When a Cl atom (in Cl4W; bonded to W, and to 2 Mo of the surface) of reacted WCl5 (split into Cl4W (on Mo and O) and Cl (on Mo)) on Mo(110), with half a layer of O in threefold hollows (2×1) (coverage 0.89 per nm²) is calculated with PBEsol ΔSCF on r²SCAN+rVV10 geometries (remark: not checked against measurements; other products may be lower), the ΔBE(Cl 2p3/2) vs. Cl bonded to H in HCl(g) (adsorbate-free surface work function Φ added) is -3.07 eV. When the reaction Pt(CH3)2(CO)2* → Pt(CH2)(CH3)(CO)2* + H* on Si-terminated PtSi(011) (axes b < a < c) precovered with 3.8 CH3 per nm² (slab cell with a surface area of 1.58 nm²) is calculated with optB88-vdW//rev-vdW-DF2 (remark: the same calculation in rev-vdW-DF2 missed its lab check on clean surfaces' barriers), the forward activation barrier from the adsorbed reactant is 1.48 eV, the energy of the activated complex relative to the reactant in the gas phase is 0.09 eV and the transition-state energy relative to that on the clean surface, both referenced to the gas phase is 0.77 eV. When a C atom (bonded to 3 H and Si; one of 2 alike) of intact adsorbed SiMe2(NMe2)2 on pristine In0.5Ga0.5As (110) facet (surface coverage 0.69 nm⁻²) is calculated with r²SCAN on r²SCAN+rVV10 geometries (remark: the alloy is an ordered stand-in), the Bader charge on C in the ground state is -0.82 e, the final-state Bader charge of C, including the core-hole charge is -1.43 e, the core-hole-induced increase in the adsorbate's Bader electron count (overestimates CT) is 0.14 and the spread of the C 1s initial-state shifts across like atoms (highest minus lowest) is 0.15 eV. When the band of the skeletal bend at N bonded to two C and two Ru (mixed with the rock of CH3 bonded to N; symmetric Ru-N stretch of N bonded to two C and two Ru; the highest in wavenumber of 3 such; one mode per cell) at the reacting site after the step Ti(NMe2)4 → Ti(NMe2)3* + NMe2* on (2×2)-O/Ru(0001), 0.25 ML in hcp hollow sites (1.0 nm² per periodic cell) is calculated with rev-vdW-DF2 (remark: not checked against measurements; the product may have lower forms), the IR intensity per cell with the field normal to the surface is 0.1 km/mol. We ran LC-ωPBE-D3(BJ)/SMD//B3LYP-D4 on splitting of Si(OH)2F–CH3 (a cluster mimicking low-k organosilica) at the Si–C bond by NH2O⁻ under aqueous conditions (3 extra explicit H2O, [etchant] = 1 M, associative pathway) (remark: this method missed its lab check; the change with temperature is unreliable; B3LYP-D4 and ωB97M-V disagree, so the saddle may be misplaced) and found that its common logarithm of the transition-state theory (TST) rate per bond per second in 1 molar etchant at 80 °C is -9.1. When the band of the bend of OH bonded to two Hf (the 3rd highest in wavenumber of 5 such; 2 modes per cell) at the reacting site after the step O-H* + O-HfCl3* → (O)2HfCl2* + HCl (earlier: HfCl4 binds at O-H and loses Cl as HCl) on amorphous HfO2 slab bearing 6.7 OH per square nanometer of surface (1.2 nm² per periodic cell) is calculated with GGA-PBEsol (remark: such values missed their lab check in r2SCAN+rVV10; one small patch, and a learned potential made the glass; the product may have lower forms), the intensity-weighted harmonic frequency ΣI_iω_i/ΣI_i is 788 cm-1. When an additional He atom in a-Ti42Si8N50 (in one cell, at the most stable site, with nearby atoms N 2.40, N 2.48, N 2.53, N 2.60, N 2.65, Ti 2.66, Ti 2.89, Ti 3.03, Ti 3.18, Ti 3.19, Ti 3.20, Ti 3.26 Å away, without zero-point energy) is calculated with RPBE on rescaled r²SCAN geometries (remark: not checked against measurements; a cell of the glass isn't fully settled; a learned potential made the glass), the Es at the lowest-energy site per atom, relative to gas-phase He is 0.63 eV. When one impact of a neutral 35 eV Ar atom on amorphous SiO2 with 4.1 Si-CH3 per nm² (incident along the normal, on a line that passes 0.98 Å from H 1.2 Å above the top and 1.54 Å from H 1.4 Å above the top, slab at 0 K, depths below the host's highest atom, negative above it) is calculated with r²SCAN molecular dynamics (remark: one trajectory, not a mean; a learned potential made the glass), the projectile–nearest-atom separation at 36.3 fs is 1.91 Å, the projectile–nearest-atom separation at 40.5 fs is 1.83 Å, the projectile–nearest-atom separation at 91.6 fs is 2.66 Å, the projectile–nearest-atom separation at 221.8 fs is 2.54 Å, the projectile–nearest-atom separation at 327.3 fs is 2.40 Å and the projectile–nearest-atom separation at 485.2 fs is 3.42 Å. We ran r²SCAN ΔSCF on r²SCAN+rVV10 geometries on a Mo atom (bonded to 2 O and 2 Cl, and to Cu of the surface) of intact adsorbed MoO2Cl2 on Cu(100) (clean surface) (surface coverage 0.99 nm⁻²) (remark: its lab check passed, but had no case like this; its calibration, in a metal, may not carry over; at best metastable, as a reacted form is lower; less sure for a transition metal in a compound) and found that its Mo 3d5/2 binding energy (referenced to the Fermi level, calibrated to one measured line) is 229.68 eV. We ran r2SCAN meta-GGA on the Vac_{Ga} defect in cubic GaP (spin magnetic moments of 3 and 2 μB in charge states 0 and -1, respectively) (remark: the spin is unsure; the carrier changes its orbital on the way; from an extrapolated curve; such barriers missed their lab check, and real ones can be far lower) and found that its classical electron capture barrier at charge 0 from the configuration coordinate diagram is 1.80 eV and its classical barrier for hole capture at charge state -1 (configuration-coordinate diagram) is 0.03 eV. When the gas-phase dissociative ionization e⁻ + Ti(NHMe)(NMe2)3 → Ti(NMe2)3⁺ + NHMe + 2 e⁻ is calculated with r²SCAN-D4//ωB97X-D3(BJ) (remark: not checked against measurements), the thermochemical threshold Eth(0 K) is 8.94 eV. When TaCp(CO)4 adsorbed on N-terminated ε-TaN(10-11) is calculated with optB88-vdW//rev-vdW-DF2 (remark: the same calculation in rev-vdW-DF2 missed its lab check on binding energies), the harmonic Gibbs free energy of adsorption at 10 Pa and 200 °C is -2.40 eV, the harmonic Gibbs free energy of adsorption at 10 Pa and 300 °C is -2.07 eV and the harmonic Gibbs free energy of adsorption at 10 Pa and 400 °C is -1.74 eV. When Si on C's site next to Si on C's site in 4H-SiC (space group P63mc) (4H polytype, charge +2, Cs symmetry, local vibrational mode: the 3rd highest of 3, in a phonon gap) is calculated with r2SCAN meta-GGA (remark: its lab check passed, but had no case like this), the ²⁸Si→³⁰Si isotope shift of the harmonic frequency for the defect's Si atom is -8.1 cm-1. We ran LAK on r²SCAN geometries on the O atom (of those within 4 Å) whose 1s level changes most at interstitial H (charge -1) in amorphous indium gallium oxide with an atomic In:Ga ratio of 3:1 (remark: such values missed their lab check; a learned potential made the glass; some sites may ionize in a larger cell; some sites aren't minima in HSE06; some sites include a lasting rearrangement of the glass; most sites probably have a lower form) and found that its site-averaged magnitude of C_Q for ¹⁷O coordinated to 3 In and 1 Ga (3 sites) is 2.82 MHz, its mean absolute value of C_Q(O-17) over the 8 sites bonded to 4 In is 2.43 MHz and its site-averaged magnitude of C_Q for ¹⁷O coordinated to 1 In and 2 Ga (3 sites) is 5.28 MHz. When the B_{N}–N_{B} pair in h-BN (space group P63/mmc) (at the measured lattice, charge +1, spin 1/2, about Cs symmetry, nucleus: B with 2 N at 1.38 to 1.41 Å and 1 B at 1.69 Å, 2.41 Å from the atom with the most spin) is calculated with PBEsol on HSE06 geometries, the ¹¹B isotropic HFCC is -5.28 MHz, the axial part b of the boron-11 hyperfine tensor (where A∥ = a + 2b) is -1.62 MHz, the CQ(¹¹B) is 3.98 MHz and the net unpaired spin inside the atomic Voronoi polyhedron is 0.027 electrons. When Ca on Al's site next to Ti on Al's site in wurtzite AlN (space group P63mc) (charge +1, spin 1/2, about C1 symmetry, nucleus: N with 4 Al at 1.85 to 1.90 Å, 2.77 Å from the atom with the most spin) is calculated with PBEsol on HSE06 geometries, the isotropic hyperfine parameter A_iso of ¹⁴N is 2.17 MHz, the nitrogen-14 anisotropic hyperfine parameter (A∥ − a)/2 is 4.10 MHz, the ¹⁴N NQCC is -0.12 MHz and the net unpaired spin inside the atomic Voronoi polyhedron is 0.076 electrons. When a vacancy of Ti in anatase TiO2 (space group I41/amd) (net spin 2 μB at charge 0 and 1 μB at charge -1, in a metastable form at charge 0) is calculated with r²SCAN + one-dimensional multiphonon theory with HSE06 coupling (remark: one charge is never the lowest (negative U); one vibration describes it poorly; the host also self-traps holes; from an extrapolated curve; such values missed their lab check badly, and real capture can be far faster), the hole capture cross section by direct multiphonon emission at 300 K for the defect in charge state -1 is 5.8e-16 cm². When a Ga atom (bonded to 4 O; 3.90 Å from the defect) at an O vacancy holding two H (charge +2; as one H on metal and a hydroxyl; the missing O was bonded to 2 Ga and 2 Zn; nearest metals Ga at 1.9 Å, Zn at 1.9 Å, Ga at 2.4 Å, Zn at 2.5 Å and Zn at 3.3 Å) in amorphous gallium zinc oxide with an atomic Ga:Zn ratio of 2:1 is calculated with r2SCAN meta-GGA (remark: not checked against measurements; a learned potential made the glass; without the cell's charged background, about 0.2 eV higher per unit of positive charge; with the core hole its sign may differ), the ΔEB(Ga 1s, initial state) with respect to the pristine-film Ga average is 0.77 eV and the defect-induced initial-state shift in the Ga 1s binding energy of the same atom is 0.00 eV. We ran HSE06 hybrid DFT on the Mn_{Ga}–S_{N} pair in wurtzite GaN (charge +1, spin 2, about Cs symmetry, nucleus: Ga with 4 N at 1.94 to 1.98 Å, 3.13 Å from the atom with the most spin, mean of 2 alike) and found that its net unpaired spin inside the atomic Voronoi polyhedron is 0.003 electrons, its net s-electron spin within the atom's projector augmented-wave sphere is 0.002 electrons, its atomic p spin population ρp (PAW sphere) is 0.001 electrons and its d-projected spin magnetization within the atom's PAW sphere is -0.001 electrons. We ran rev-vdW-DF2 on S in place of one Ti atom 4.2 Å below the Si-terminated C49-TiSi2(021) surface (axes a < c < b, S relaxes off the site) (remark: this method missed its lab check on pure metals; the real surface would probably be partly covered by its own adatoms) and found that its reaction energy for substituting S for Ti, consuming H2S(g) and releasing H2(g) and Ti(s) is 4.13 eV. We ran a mean-field microkinetic model on RPBE//rev-vdW-DF2 (worse than guessing on published processes) on thermal ALD of Mo2N on Mo/N-terminated β-Mo2N(001) from Mo((CH3)3CN)2(N(CH3)2)2, then (CH3)2NNH2 (doses: 10 Pa for 2 s then 100 Pa for 10 s, with 5 s purges) (remark: this model missed its lab check; the model lacks some of a nitride's states, so a lack of growth may be false; the model has no sink for the precursor's carbon, so any that stays limits growth; saturation is unsure, as dense layers rebuild the surface; no growth of Mo2N, with solid Mo2C favoured; that may be false, as this functional puts deposition too far uphill) and found that its net Mo atom uptake per ALD cycle at 100 °C is 0.00 atoms/nm², its net N atom uptake per ALD cycle at 100 °C is 0.00 atoms/nm², its net Mo atom uptake per ALD cycle at 200 °C is 0.00 atoms/nm² and its net N atom uptake per ALD cycle at 200 °C is 0.0050 atoms/nm². We ran r2SCAN meta-GGA on Co on Si's site in Si2N2O (space group Cmc21) (net spin 4 μB at charge -1 and 3 μB at charge -2) and found that its total mass-weighted distortion ΔQ (-1/-2) is 1.18 amu^½ Å and its largest atom displacement on changing charge state, -1/-2 is 0.15 Å. When a 5-atom In cluster on bare Si(100), with buckled dimers (p(2×2)) (lowest form found, unreacted with the surface) is calculated with r²SCAN+rVV10 (remark: this method missed its lab check; the flat form isn't level), the −E_form per atom of the adsorbed cluster, relative to isolated adatoms (positive = stable) is 0.37 eV, the E_detach (one atom to an isolated adatom) is 0.79 eV, the per-atom atomization energy of the supported cluster, to free atoms and the bare surface is 3.13 eV and the reaction energy for dissociation into adsorbed fragments of 3 and 2 atoms is 0.00 eV. We ran RPBE on rescaled rev-vdW-DF2 geometries on Rh substituting for one Co atom at a depth of 3.0 Å in Co/Si-terminated CoSi(100) (remark: the same calculation in rev-vdW-DF2 missed its lab check on pure metals) and found that its ΔE_seg (this site minus the equivalent site at 4.3 Å depth) is -0.06 eV. We ran r2SCAN meta-GGA on an O vacancy with added NH near the interface of amorphous Al2O3 on ZnO(11-20) (z = 0.5 Å into amorphous Al2O3, with z = 0 at interface 1) (remark: one site in one model; a lower structure may be missing; not checked against measurements) and found that its passivation ΔE referenced to molecular N2 and H2, midgap Fermi level of ZnO, negative if exothermic is 1.06 eV and its passivation reaction energy (negative if exothermic) from NH3, releasing H2 (Fermi level at mid-gap of ZnO) is 2.05 eV. We ran transition-state theory with Eckart tunneling on ωB97M-V//ωB97X-D3(BJ) on the gas-phase abstraction W((CH3)3CN)2(N(CH3)2)2 + CH3 → W(CH3C(CH2)(CH3)N)((CH3)3CN)(N(CH3)2)2 + CH4 (remark: not checked against measurements) and found that its decadic logarithm of the reaction rate constant in cm³ per molecule per second at 100 °C in the high-pressure limit is -19.4, its decadic logarithm of the reaction rate constant in cm³ per molecule per second at 200 °C in the high-pressure limit is -18.3, its decadic logarithm of the reaction rate constant in cm³ per molecule per second at 300 °C in the high-pressure limit is -17.5 and its decadic logarithm of the reaction rate constant in cm³ per molecule per second at 400 °C in the high-pressure limit is -16.9. When the aqueous cleavage of the Si-C bond of Si(OH)2-CH2 in the ring Si(OH)2CH2(SiH2CH2)2 (a cluster model of SiC or SiCO) by HF2⁻ (3 extra explicit H2O, [etchant] = 1 M, associative pathway) is calculated with ωB97M-V/C-PCM//B3LYP-D4 (remark: this method missed its lab check), the reactant-complex free energy at 25 °C, referenced to the free reactants is 15.9 kJ mol⁻¹, the ΔG_TS1 relative to the sum of the isolated reactants (Si–F bond making, T = 25 °C) is 78.9 kJ mol⁻¹, the Gibbs free energy change for forming the intermediate adduct from the separated reactants at 25 °C is 54.4 kJ mol⁻¹, the Gibbs energy at 25 °C of the second activated complex (Si–C bond scission and 3 hydrogen transfers) taking the separated reactants as zero is 150.4 kJ mol⁻¹ and the ΔG(separated reactants → product complex) at 25 °C is -76.9 kJ mol⁻¹. We ran LAK on r²SCAN geometries on a Zn atom (bonded to 4 O; 3.69 Å from the defect) at interstitial H (charge -1; as H on metal; nearest metals Ga at 1.6 Å, Ga at 2.1 Å, In at 3.1 Å, Ga at 3.3 Å and Ga at 3.4 Å) in amorphous oxide with a metal composition of In:Ga:Zn = 1:4:1 (remark: such values missed their lab check; a learned potential made the glass; usually not the lowest form at this charge; includes a lasting rearrangement of the glass) and found that its ⁶⁷Zn quadrupole coupling C_Q (eQV_zz/h) is -11.6 MHz. We ran r2SCAN meta-GGA on the Os_{Ga} defect in zinc-blende GaAs (space group F-43m) (spin magnetic moments of 1 and 2 μB in charge states 0 and -1, respectively) (remark: the spin is unsure; one charge would lose its carrier to a band; from an extrapolated curve; such barriers missed their lab check, and real ones can be far lower) and found that its classical barrier for hole capture at charge state -1 (configuration-coordinate diagram) is 1.62 eV. We ran harmonic transition-state theory on rev-vdW-DF2 on the reaction TaF5* → TaF4* + F* on Si-terminated TaSi2(10-12) precovered with 15.7 F per nm² (1.53 nm² cell) (remark: this method missed its lab check on clean surfaces' barriers; the layer has a lower arrangement that the search missed; the surface itself rearranges; counts from the reactant's rearranged layer; the search may have missed a lower arrangement of the layer; may include a further rebuilding of the surface; any barrier to entering the layer is left out; may be too fast, as any rise to the separated fragments isn't counted) and found that its common logarithm of the reaction probability per surface collision from the gas phase at 300 °C, layer blocking not included is -4.4. We ran DD-RSH-CAM on the W_{i} defect in tetragonal ordered Mg0.5Zn0.5Se (space group P-4m2) (alloy with ordered site occupancies) (remark: a lower state may be missing; this method missed its lab check on levels) and found that its zero-phonon line for electron capture in charge state +3 is 2.25 eV, its reorganization energy for electron capture by the q = +3 defect is 0.29 eV, its ⟨ħω⟩ (e⁻ capture, initial q = +3) is 28 meV, its lower bound on the Huang–Rhys factor S for electron capture in charge state +3 is 10.3, its classical electron capture barrier ΔEb (initial charge +3) is 3.29 eV and its emission peak energy for radiative electron capture in charge state +3 is 1.96 eV. We ran HSE06 on r²SCAN+rVV10 geometries on wurtzite-type AlN with magnesium substituted on 16.7% and silicon on 16.7% of the cation sites ((0001) thin film, in-plane biaxial strain -1%, one Al32Mg8Si8N48 quasirandom supercell, homogeneous ferroelectric switching along the path through the planar h-BN-like configuration) (remark: not checked against measurements) and found that its ferroelectric switching barrier is 502.9 meV per formula unit.